Simulation summary

tetragonal manganese aluminum silicide MnAlSi (1 0 5) (space group I4mm), spin polarisation off by r2SCAN (remark: may be polar) -> E_surf 2.37 J/m²
orthorhombic intermetallic Pd₂Cu₁₁Zn₇ (1 0 0) (space group Pmmm), terminated at a different atomic plane by r2SCAN -> E_surf 1.32 J/m²
HfZr (space group P-6m2), (10-12) surface by r2SCAN -> E_surf 1.98 J/m²
Mg5In6 (space group C2/m), (001) surface by r2SCAN -> E_surf 0.51 J/m²